compound  system  functional  remark  result
a-InGaZnO4 obtained at a quenching rate of 3 K ps⁻¹  O atom (bonded to 3 Ga; 2.57 Å from the defect) at an O vacancy holding two H (charge 0; as two H on metals; the missing O was bonded to 3 Ga; nearest metals Ga at 1.6 Å, Ga at 2.1 Å, Ga at 2.8 Å, Ga at 2.9 Å and Zn at 3.3 Å)  r²SCAN  such values missed their lab check; a learned potential made the glass; includes a lasting rearrangement of the glass  nuclear quadrupole coupling constant C_Q of ¹⁷O 5.25 MHz; η_Q 0.43
4H-SiC  interstitial molybdenum atom  r2SCAN with HSE06 band edges  a lower state may be missing  zero-phonon line for hole capture in charge state 0 1.98 eV; Franck–Condon shift for hole capture at charge 0 0.38 eV; mean phonon energy E_ph for capture of a hole by the 0 charge state 79 meV; lower bound to the Huang-Rhys S factor for hole capture at a centre in charge state 0 4.9; classical barrier height E_b for nonradiative h⁺ capture at q = 0 1.66 eV; 300 K emission peak width (FWHM) for capture of a VBM hole by the 0 charge state 0.43 eV